F substituting for O (next to 1 W) in WO3 in P63/mcm (1 in 18) was studied in GGA-PBEsol, where its energy of substitution equals -0.81 eV.
Sb_{Sn} in SnGe5Si2 in Pmm2 (1 out of 4) was studied in GFN1-xTB (tight binding), where its calculated E_gap (HOMO-LUMO) equals 0.000 eV.
Within PBEsol+SOC, ErSCl in Pmmn is found to have a largest atomic spin magnetic moment of 2.604 μB and a magnitude of the largest atomic orbital magnetic moment of 3.257 μB.
Within r2SCAN meta-GGA, the (100) FeWBaP2 surface in I-4m2 (3.8 Å thick layer) is found to have a magnetic moment of 0.51 μB per atom.
Fe3SnGe in R-3m was studied in r2SCAN meta-GGA (remark: doubtful), where its V/N equals 15.3 A^3/atom.
The (110) surface of Mg4Pd5Au in P4/mmm (9.1 Å film) was studied in HSE03 (remark: doubtful), where its density of states within about 0.2 eV of the Fermi energy equals 0.333 states/eV per atom.
AlIn2As3 in C2221 was studied in rMS-RPBEl, where its calculated bandgap energy equals 0.72 eV.
Bi_{Sn} (site 2 of 4) in Sn4GeS4Se6 in P3m1 (1 out of 12) was studied in r²SCAN+D3(BJ), where its unit-cell edge length a equals 3.726 Å, its c lattice constant equals 30.49 Å, its average of the 6 shortest interatomic distances from the doping site equals 2.807 Å and its volume change per atom equals 0.753 %.